DFT results

Crystal & System & Functional & Remark & Result \\
\hline
a Ga dangling bond (backed by three N) near the interface of Al2O3 on Al0.25Ga0.75N(0001) & 0.9 Å into the Al0.25Ga0.75N from interface 1, the Ga face, (0001), of Al0.25Ga0.75N against Al2O3, total charge 0, reaction: among the atoms of Ga-F + H2O, a step that breaks Ga-F, O-Al, Al-F and O-H and forms O-H, Al-O and Al-F & r2SCAN+rVV10 & one path at one site in one model; the reactants have a lower arrangement; not checked against measurements & initial-state energy relative to the isolated neutral passivated site and gas-phase H$_{2}$O 0.11 eV \\
Si dangling bond back-bonded to two Si and one O near the HfO$_{2}$/Si(001) interface & 0.4 Å into the Si from interface 1, the upper (001) face of Si against HfO2, total charge 0, reaction: Si-H + H2O → Si-OH + H2 & RPBE & one path at one site in one model; the reactants have a lower arrangement; the start differs between HSE06 and r2SCAN; not checked against measurements & initial-state energy relative to the isolated neutral passivated site and gas-phase H$_{2}$O 1.01 eV \\
Ge dangling bond back-bonded to two Ge and one O near the GeO$_{2}$/Ge(001) interface & 0.9 Å into the Ge from interface 1, total charge 0, reaction: Ge-F + H2O → Ge-OH + HF & r2SCAN+rVV10 & one path at one site in one model; not checked against measurements & initial-state energy relative to the isolated neutral passivated site and gas-phase H$_{2}$O -0.43 eV; energy at the top of the reaction barrier, taking the isolated uncharged passivated site plus H$_{2}$O in vacuum as zero 0.37 eV; relative energy of the final state (zero = neutral passivated site alone + H$_{2}$O gas) -0.36 eV \\
near-interface Si dangling bond with three C back-bonds at nitrided SiO$_{2}$ on polar-face 4H-SiC & 0.7 Å into the 4H-SiC from interface 1, the Si face, (0001), of 4H-SiC against nitrided SiO2, total charge 0, reaction: Si-F + H2O → Si-OH + HF & DFT (r2SCAN) & one path at one site in one model; an end point may not be fully relaxed; the path dips below its start; not checked against measurements & initial-state energy relative to the isolated neutral passivated site and gas-phase H$_{2}$O 0.29 eV \\
unsaturated bond on a Ga atom bonded to three N atoms, close to the interface of SiO$_{2}$ on the polar faces of GaN & 0.7 Å into the GaN from interface 1, the Ga face, (0001), of GaN against SiO2, total charge 0, reaction: among the atoms of Ga-F + H2O, a step that breaks Ga-O, Ga-F and O-H and forms Ga-O, Ga-O and F-H & DFT (r2SCAN) & one path at one site in one model; an end point may not be fully relaxed; may include a change elsewhere in the stack; not checked against measurements & initial-state energy relative to the isolated neutral passivated site and gas-phase H$_{2}$O -1.56 eV \\
a Si dangling bond (backed by two Si and one O) near the interface of Al2O3 on Si(001) & 0.6 Å into the Si from interface 2, the lower (001) face of Si against Al2O3, total charge 0, reaction: Si-H + H2O → Si-OH + H2 & DFT (r2SCAN) & one path at one site in one model; not checked against measurements & initial-state energy relative to the isolated neutral passivated site and gas-phase H$_{2}$O -0.84 eV; energy at the top of the reaction barrier, taking the isolated uncharged passivated site plus H$_{2}$O in vacuum as zero 0.50 eV; relative energy of the final state (zero = neutral passivated site alone + H$_{2}$O gas) -0.95 eV \\
threefold-coordinated Si atom with one dangling bond and three Si neighbours, near the interface between HfSiO$_{4}$ and Si(001) & 0.5 Å into the Si from interface 2, the lower (001) face of Si against HfSiO4, total charge 0, reaction: Si-F + H2O → Si-OH + HF & RPBE & one path at one site in one model; an end point may not be fully relaxed; not checked against measurements & initial-state energy relative to the isolated neutral passivated site and gas-phase H$_{2}$O 0.59 eV; energy at the top of the reaction barrier, taking the isolated uncharged passivated site plus H$_{2}$O in vacuum as zero 1.04 eV; relative energy of the final state (zero = neutral passivated site alone + H$_{2}$O gas) 0.48 eV \\